{"compound": "non-crystalline In–Ga–Zn oxide with [In]:[Ga]:[Zn] = 10:1:1", "system": "O atom (bonded to 3 In and 1 Zn; 2.71 Å from the defect) at an O vacancy holding one H (charge -1; as H on metal; the missing O was bonded to 4 In; nearest metals In at 1.7 Å, In at 1.9 Å, In at 2.6 Å, In at 2.6 Å and In at 4.0 Å)", "method": "LAK on r²SCAN geometries", "remark": "such values missed their lab check; a learned potential made the glass; it may ionize in a larger cell; metals trap two of the electrons, and in HSE06 such forms are almost never as stable as charge +1", "¹⁷O quadrupole coupling constant (C_Q) [MHz]": 4.37}
{"compound": "PbZrO3", "space_group": "Pbam", "system": "Br on O's site, on the 4f site with 2 Zr neighbours at a mean 2.05 Å", "method": "r²SCAN with HSE06 band edges", "remark": "a lower state may be missing; a further charge may be stable; this method missed its lab check", "highest stable defect charge state [e]": 1, "minimum stable charge state [e]": -1}
{"compound": "SiI3CH3(ads) → SiI2CH3(ads) + I(ads) on tetragonal MoSi2(110) (Mo/Si termination)", "method": "r²SCAN+rVV10//rev-vdW-DF2", "remark": "not checked against measurements", "ΔE_rxn (species adsorbed separately) [eV]": -0.71}
{"compound": "unmodified tantalum (110)", "system": "ordered monolayer of the phosphonic acid C10H6F17O3P (R-PO(OH)2 → RPO3* + H2, R = 1H,1H,2H,2H-perfluorodecyl), surface density 3.72 molecules per nm², 2 in each cell", "method": "rev-vdW-DF2", "remark": "this kind of calculation missed its lab check; such changes were mostly too negative", "WF shift vs. uncoated substrate [eV]": -1.00}
{"compound": "zinc-blende InP", "space_group": "F-43m", "system": "In on P's site, net spin 0 μB at charge +4 and 1 μB at charge +3", "method": "DD-r²SCAN", "remark": "one charge is never the lowest (negative U); the carrier changes its orbital on the way; one vibration describes it poorly; such barriers missed their lab check, and real ones can be far lower", "nonradiative electron capture barrier in the Marcus approximation, charge state +4 before capture [eV]": 0.19, "classical h⁺ capture barrier (CCD curve crossing, q_initial = +3) [eV]": 0.04, "Marcus activation energy for hole capture by the defect in charge state +3 [eV]": 0.03}
{"compound": "Ga interstitial near the amorphous Al2O3/amorphous InGa3Zn2O8 interface", "system": "1.3 Å into the amorphous InGa3Zn2O8 from interface 1, bonded to 4 O at charge +3, bonded to 1 Ga + 3 O at charge +1", "method": "HSE06", "remark": "one site in one model; one charge is only metastable; includes a wider rearrangement of the stack; the defect moves or rebonds away from this site; not converged with the cell's size; an unsure charge correction; this method missed its lab check; includes rebonding", "E − EV of amorphous InGa3Zn2O8 for the vertical +2 → +3 transition [eV]": 1.07, "energy gained by relaxing the defect in charge state +3 from the geometry of charge state +2 [eV]": 3.49, "mass-weighted displacement ΔQ between charge states +3 and +2 [amu^½ Å]": 17.1}
{"compound": "3C-GaP", "system": "K incorporated on the Ga sublattice", "method": "HSE06", "remark": "a further charge may be stable", "highest stable defect charge state [e]": 0.00, "minimum stable charge state [e]": -2}
{"compound": "a free-standing (100) film of 6 cation layers cut from polar orthorhombic (Pca21) Hf0.5Zr0.5O2", "system": "polar axis c, Hf and Zr in alternate planes, 1×2 cell, bare, doped with 1 N for O and 1 F for O per 51 Å² cell, dopants in the second cation layer at the face with the lower vacuum level before doping", "method": "r²SCAN+rVV10", "remark": "not checked against measurements; the doped film is only metastable", "mean number of cations bound to F": 2, "average bond length around fluorine [Å]": 2.160, "average net Bader charge per F atom [e]": -0.81, "mean number of cations bound to N": 4, "average bond length around nitrogen [Å]": 2.140, "average net Bader charge per N atom [e]": -1.66}
{"compound": "β-Si3N4(0001) (OH: 6.0 nm⁻², NH: 6.0 nm⁻²)", "system": "band of the rock of CH3 bonded to Si (mixed with the antisymmetric Si-C stretch of CH3 bonded to Si; the 2nd highest in wavenumber of 3 such; 2 modes per cell) at the reacting site after the step O-H* + SiMe3(NMe2) → O-SiMe3* + HNMe2, A_cell = 1.5 nm²", "method": "PBEsol", "remark": "not checked against measurements; the product may have lower forms", "surface-normal component of the infrared intensity per cell [km/mol]": 0.2}
{"compound": "CH3 on Al-terminated Al3Ta(110) with 5.7 I atoms per nm² preadsorbed", "system": "lateral cell area: 1.4 nm²", "method": "rev-vdW-DF2", "remark": "the layer rearranges into a higher form than its reference, and a lower one may exist", "Bader charge on the adsorbate (net) [e]": -0.68, "change in surface work function after adsorption [eV]": 0.07, "highest harmonic wavenumber of the adsorbate [cm^-1]": 3017}
{"compound": "rhombohedral BaO3Ti", "space_group": "R3m", "system": "Sc incorporated on the Ba sublattice", "method": "DD-RSH-CAM", "remark": "a further charge may be stable; this method missed its lab check", "highest stable defect charge state [e]": 1, "minimum stable charge state [e]": 0.00}
{"compound": "the reaction Ru(chd)(CO)2* → Ru(CO)2* + chd* on Al/Ru-terminated RuAl(110)", "system": "chd: 1,3-cyclohexadiene", "method": "RPBE//rev-vdW-DF2", "remark": "this method puts whole depositions too far uphill", "ΔE_rxn (species adsorbed separately) [eV]": 0.28}
{"compound": "(100) surface of HfF4", "system": "ligand transfer F* + TiCl4 → Cl* + TiFCl3, which hands Cl to a top Hf atom (originally bonded to 6 F; already with 1 Cl in place of as many F), A = 1.52 nm² per surface cell", "method": "RPBE//r²SCAN+rVV10", "remark": "r2SCAN+rVV10 missed its lab check on barriers; a lower path may exist; the barrier may be largely the molecule's release from another site", "intrinsic activation energy (relative to the adsorbed reactant) [eV]": 1.01, "relative energy of the transition state, with the separated reactants as zero [eV]": 1.95, "energy barrier of the back reaction from the adsorbed products [eV]": 0.99}
{"compound": "otherwise H-covered InN(0001)-2×2 with N adatoms", "system": "reaction C2H5* + H* → C2H6(g) (recombinative desorption) at an adatom and the nearest rest atom (N-C2H5 and In-H), 1.30 nm² cell", "method": "r²SCAN+rVV10", "remark": "this method missed its lab check on barriers", "barrier height [eV]": 3.83, "reverse barrier height with respect to the products in their adsorbed state [eV]": 2.40}
{"compound": "rutile GeO2", "space_group": "P4_2/mnm", "system": "Ga incorporated on the Ge sublattice, charge 0, spin 1/2, about Cs symmetry, nucleus: Ga with 6 O at 1.88 to 2.06 Å, part of the defect, 2.06 Å from the atom with the most spin", "method": "HSE06", "⁶⁹Ga quadrupole coupling constant [MHz]": -13.0, "nuclear quadrupole coupling asymmetry η": 0.76, "Voronoi spin population of the atom [electrons]": -0.006, "s-orbital spin population in the atom's PAW sphere [electrons]": -0.002, "net p-electron spin within the atom's projector augmented-wave sphere [electrons]": -0.005, "d contribution to the site's PAW-sphere spin magnetisation [electrons]": -0.001}
{"compound": "amorphous In2O3", "system": "O atom (neighbours In at 2.13 Å (which has 4 O), In at 2.16 Å (6 O), In at 2.19 Å (5 O); 2.75 Å from the defect) at interstitial H (charge -1; as H on metal; nearest metals In at 1.8 Å, In at 2.0 Å, In at 3.1 Å, In at 3.2 Å and In at 3.2 Å)", "method": "LAK on r²SCAN geometries", "remark": "such values missed their lab check; a learned potential made the glass; usually not the lowest form at this charge", "¹⁷O quadrupole coupling constant (C_Q) [MHz]": 3.93, "asymmetry parameter of the nuclear quadrupole interaction": 0.54}
{"compound": "O vacancy with added 2 H near the interface of SiO2 on Si(001) (model 3)", "system": "distance from interface 1 into the amorphous SiO2: 1.8 Å", "method": "r2SCAN", "remark": "one site in one model; its depth differs with its charge; not checked against measurements", "binding energy (positive if bound) relative to 2 separate atoms of interstitial H 5.4 Å into the amorphous SiO2 (Fermi level at the VBM of Si) [eV]": 2.46, "binding energy (positive if bound) relative to 2 separate atoms of interstitial H 5.4 Å into the amorphous SiO2 (Fermi level at mid-gap of Si) [eV]": 3.22, "binding energy (positive if bound) relative to 2 separate atoms of interstitial H 5.4 Å into the amorphous SiO2 (Fermi level at the CBM of Si) [eV]": 3.98}
{"compound": "hafnon (HfO4Si)", "system": "H–B defect pair (H_i–B_Si), charge -1, spin 1/2, about C1 symmetry, nucleus: O with 1 B at 1.44 Å and 2 Hf at 2.12 to 2.26 Å, 1.44 Å from the atom with the most spin", "method": "DD-PBE0 on HSE06 geometries", "remark": "this charge is never the stable one", "¹⁷O isotropic hyperfine coupling constant [MHz]": -39.7, "axial component of the ¹⁷O hyperfine tensor, (A∥ − A_iso)/2 [MHz]": -6.39, "CQ(¹⁷O) [MHz]": -4.22, "Voronoi spin population of the atom [electrons]": 0.044}
{"compound": "amorphous InGaZnO4", "system": "reaction In-O + H2S → In-SH + H-O of one molecule with one In-O bond, at one 2.12 Å bond picked as typical, with the attacked In bonded to 5 O, and the leaving O to 4 In at angles of 90°, 99° and 117° to the bond", "method": "r²SCAN on r²SCAN+rVV10 geometries", "remark": "barely checked against measurements; a learned potential made the glass; other bonds change too; probably about 0.2 eV too low, to judge by coupled cluster on molecules; the search is unsure in glasses with a metal; includes the molecule's move from another atom, where it may react more easily; the attacked bond doesn't fully break", "activation barrier ΔE‡ referenced to the molecule's most stable precursor state at the bond [eV]": 0.55}
{"compound": "2H-MoSe2 (P63/mmc) with Mn on 4.17% of the Mo sites (6.7×10²⁰ cm⁻³)", "system": "bulk layered crystal, periodic array of neutral dopants, at the undoped r2SCAN+rVV10 lattice, site symmetry mm2, no spin-orbit coupling", "method": "r²SCAN on r²SCAN+rVV10 geometries", "remark": "not checked against measurements; another form is close in energy, and other methods may prefer it; the valence band edge is ill-defined", "doping-induced valence-band-edge shift ΔEv for the lowest split component (majority spin) [eV]": -0.193, "spectral weight of the lowest component of the split valence band maximum in the majority-spin channel [%]": 57, "energy shift on doping of the second-lowest component of the split valence band maximum in the majority-spin channel [eV]": 0.175, "majority-spin spectral weight carried by the second-lowest level arising from the splitting of the valence band maximum (VBM) [%]": 28, "ΔE of the third-lowest VBM-derived level on doping, majority spin [eV]": 0.501, "majority-spin spectral weight of the third-lowest split valence-band-edge level [%]": 11}
{"compound": "SiTi", "space_group": "Pnma", "system": "Cr diffusion via vacancies, on the Ti site, paired with a V_Ti, axes b < c < a", "method": "PBEsol on r²SCAN geometries", "local magnetic moment on Cr in the most stable configuration [μ_B]": 0.65}
{"compound": "N2H4(ad) → NH2NH(ad) + H(ad) on EtCp/Rh(211) (EtCp precoverage 1.7 × 10¹⁴ cm⁻²)", "system": "lateral cell area: 1.78 nm²", "method": "harmonic transition-state theory on RPBE//rev-vdW-DF2", "remark": "any barrier to entering the layer is left out", "log10 of the reactive sticking coefficient at 300 °C, neglecting site blocking by the layer": -4.6}
{"compound": "gaseous GaHF", "system": "name: fluorohydridogallium", "method": "binary-encounter-Bethe (BEB) theory on G0W0 levels//ωB97X-D3(BJ)", "remark": "not checked against measurements", "total EI cross section (10 eV) [Å²]": 0.0884, "total EI cross section (12 eV) [Å²]": 0.270, "total EI cross section (15 eV) [Å²]": 0.660, "total EI cross section (20 eV) [Å²]": 1.61, "total EI cross section (30 eV) [Å²]": 2.95, "total EI cross section (50 eV) [Å²]": 4.26}
{"compound": "W(110) (clean surface)", "system": "N atom (bonded to H and 2 C, and to W of the surface) of intact adsorbed HNMe2, at a coverage of 0.88/nm²", "method": "PBEsol ΔSCF on r²SCAN+rVV10 geometries", "remark": "its lab check passed, but had no case like this", "binding energy of the N 1s photoemission line (zero at the Fermi level, calibrated using one measured line) [eV]": 400.16}